r2SCAN gives CuPd₂Zr (Pmmn) a formation energy of -0.62 eV per atom.

r2SCAN+SOC predicts that ordered W₁.₅Mo₁.₅Al (Pmm2) has a formation energy of -0.16 eV per atom.

LDA gives KHBr₂ (I4/mcm) (remark: doubtful: it includes the strain energy of another functional's geometry) a formation energy of -1.28 eV per atom.

LDA predicts that AgGe₂P₃ (Cc) (remark: doubtful: it includes the strain energy of another functional's geometry) has a formation energy of 0.01 eV per atom.